monoclinic GaAlInP3 in Cc, No. 9; PET-OMAD-S (machine-learned potential); K_0 75 GPa
triclinic SnCdLiNaS3Se in P1, No. 1; DFT (PBEsol); K_0 36 GPa
hexagonal CuNiSr2Sb2 in P-6m2, No. 187; HSE06 hybrid DFT; K_0 55 GPa
MnFe7 in Fm-3m; SevenNet-l3i5 (machine-learned potential); K_0 113 GPa
cubic Ga2Si2O7 in Fd-3m, No. 227; MACE-MPA-0 (machine-learned potential); K_0 238 GPa
monoclinic Hg3STeSe in Cc, No. 9; Stillinger-Weber (force field); K_0 52 GPa
tetragonal In2CuTi2Zr in I4/mmm, No. 139; PET-OMat-S (machine-learned potential); K_0 97 GPa
tetragonal Pt2Ta in I4/mmm, No. 139; PET-MAD-S 1.6 (machine-learned potential); K_0 228 GPa